DFT results

At the r²SCAN+rVV10 level, Fr₄P₂S₆ [C2/m] shows a nearest neighbours (P–S) of 2.03 Å and a nearest neighbours (Fr–S) of 3.51 Å.
According to r²SCAN, TiPt₆Zn₅ [C2/m] has a nearest neighbours (Pt–Zn) of 2.65 Å and a nearest neighbours (Ti–Pt) of 2.66 Å.
At the r²SCAN level, Ti₂FeCoIr₂In₂ [P-4m2] shows a nearest neighbours (Co–In) of 2.70 Å, a nearest neighbours (Ir–In) of 2.70 Å, a nearest neighbours (Ti–Fe) of 2.70 Å and a nearest neighbours (Ti–Ir) of 2.70 Å.
According to r²SCAN, TiCoPt₂ [P4/mmm] has a nearest neighbours (Co–Pt) of 2.70 Å and a nearest neighbours (Ti–Pt) of 2.70 Å.
According to r²SCAN+U+rVV10, TlCuMnBr₆ [P312] has a nearest neighbours (Cu–Br) of 2.57 Å, a nearest neighbours (Mn–Br) of 2.67 Å and a nearest neighbours (Tl–Br) of 2.90 Å.
According to r²SCAN, VRhP [P-62m] has a nearest neighbours (Rh–P) of 2.30 Å and a nearest neighbours (V–P) of 2.50 Å.
At the r²SCAN level, Ca₃Ni₂Pd₆Pt [R-3m] shows a nearest neighbours (Ni–Pd) of 2.52 Å, a nearest neighbours (Pd–Pt) of 2.72 Å, a nearest neighbours (Ca–Ni) of 3.09 Å and a nearest neighbours (Ca–Pd) of 3.10 Å.
At the r²SCAN level, La₅Rh₂Sb [I4/mcm] shows a nearest neighbours (La–Rh) of 2.96 Å and a nearest neighbours (La–Sb) of 3.47 Å.